Simulation summary

## CuHoO3 (Pnma)
r²SCAN+U with independent particles and r²SCAN+U's gap, at long wavelengths results
long-wave birefringence by independent particles: 0.234
long-wave refractive index by independent particles: 3.32

## Fe6Ta4HfSb5 (I-4)
r2SCAN results
net moment: 0.1 μB/atom